DFT results

initially unpassivated copper (111) surface with fluorine adsorbed to an areal density of 18.2 atoms/nm² (0.66 nm² cell) was studied in r2SCAN+rVV10 (remark: a rebuilt layer, which a real surface needn't reach), where its mean Bader charge (added F bonded to 3 Cu, with at least one of those over 0.6 Å above it) equals -0.72 e and its mean F-Cu bond length (added F bonded to 3 Cu, with at least one of those over 0.6 Å above it) equals 2.048 Å. initially bare Ru(0001), after adsorbing 15.9 Br per nm² (0.76 nm² cell) was studied in r2SCAN+rVV10 (remark: a rebuilt layer, which a real surface needn't reach), where its mean Bader charge (added Br bonded to 1 Ru) equals -0.30 e and its mean Br-Ru bond length (added Br bonded to 1 Ru) equals 2.400 Å. Within r2SCAN+rVV10, hydroxylated monoclinic HfO2(-111), with 2.3 terminal OH and 2.3 bridging OH per nm², after adsorbing 4.6 HCl per nm² (1.31 nm² cell) is found to have a mean Bader charge (added H bonded to 1 O) of 0.64 e and a mean H-O bond length (added H bonded to 1 O) of 0.982 Å. Within r2SCAN+rVV10, hydroxylated anatase TiO2(001) (4.7 nm⁻² terminal OH) with 4.7 nm⁻² adsorbed HF (1.28 nm² cell) (remark: a rebuilt layer, which a real surface needn't reach) is found to have a mean Bader charge (added F bonded to 1 Ti) of -0.69 e and a mean F-Ti bond length (added F bonded to 1 Ti) of 1.833 Å. Within r2SCAN+rVV10, Cl adsorbed on clean AlN(10-10), coverage 4.3 nm⁻² (0.93 nm² cell) (remark: a rebuilt layer, which a real surface needn't reach) is found to have a mean Bader charge (added Cl bonded to 1 Al) of -0.84 e and a mean Cl-Al bond length (added Cl bonded to 1 Al) of 2.118 Å. Within r2SCAN+rVV10, HCl/SiO2(0001) (α-quartz, 2.8 molecules nm⁻² adsorbed on the clean siloxane-bridged surface) (1.44 nm² cell) (remark: a rebuilt layer, which a real surface needn't reach) is found to have a mean Bader charge (added Cl bonded to 1 Si) of -0.78 e and a mean Cl-Si bond length (added Cl bonded to 1 Si) of 2.017 Å. an initially bare amorphous InGaZnO4 slab with 3.4 O/nm² removed and 2 F added in place of each (1.16 nm² cell) was studied in r2SCAN+rVV10 (remark: a rebuilt layer, which a real surface needn't reach; one patch of a glass that a learned potential made), where its mean Bader charge (added F bonded to 1 Ga and 1 In) equals -0.76 e, its mean F-Ga bond length (added F bonded to 1 Ga and 1 In) equals 1.899 Å and its mean F-In bond length (added F bonded to 1 Ga and 1 In) equals 2.146 Å. Within r2SCAN+rVV10, initially bare amorphous Al2O3, after replacing 0.9 O per nm² by 2 F each (1.11 nm² cell) (remark: a rebuilt layer, which a real surface needn't reach; one patch of a glass that a learned potential made; the slab may be too thin) is found to have a mean Bader charge (added F bonded to 2 Al) of -0.91 e and a mean F-Al bond length (added F bonded to 2 Al) of 1.847 Å.